First-principles data

With r2SCAN+D3(BJ)-ATM, we obtain for Sc2Ag3 (I4/mmm) a DOS near E_F (about ±0.2 eV) of 0.597 states/eV per atom.
Calculations on La₂Pd₂PAsO₂ (P4mm, no. 99) with AM05 yield a DOS near E_F (about ±0.2 eV) of 0.387 states/eV per atom.
With PBEsol, we obtain for Cr₄N (Cmmm, no. 65) (remark: doubtful: it relaxed to a cell whose proportions differ from the given one's by over 8%) a DOS near E_F (about ±0.2 eV) of 1.053 states/eV per atom.
Calculations on rutile-type WO₂ (+1% equibiaxial strain in (100), other strain components zero) with revTPSS yield a DOS near E_F (about ±0.2 eV) of 0.259 states/eV per atom.
Calculations on CsSn4Bi3 (P4/mmm) with AM05 yield a DOS near E_F (about ±0.2 eV) of 0.434 states/eV per atom, a c11 of 57.72 GPa, a c12 of 16.65 GPa, a c13 of 27.95 GPa, a c33 of 26.60 GPa and a c44 of 0.70 GPa.
With HSE06, we obtain for TaPt₂ (I4/mmm, no. 139) a DOS near E_F (about ±0.2 eV) of 0.295 states/eV per atom, a ⟨v_F⟩ of 6.604 10⁵ m/s, a Voigt–Reuss–Hill shear modulus of 85.67 GPa, a VRH Young's modulus of 232.9 GPa, a c11 of 335.3 GPa and a c12 of 292.5 GPa.
With r2SCAN+rVV10, we obtain for β-TiBr₃ (P = 2 GPa) (remark: doubtful: the k-mesh, or the interpolation on it, may be too coarse) a DOS near E_F (about ±0.2 eV) of 0.678 states/eV per atom, a spin polarisation in the vicinity of the Fermi level of 55.10 % and a maximum atom-resolved spin moment of 0.132 μ_B.
Calculations on Mg₃Ir₂Ag (P4/mmm, no. 123) with AM05 yield a DOS near E_F (about ±0.2 eV) of 0.343 states/eV per atom.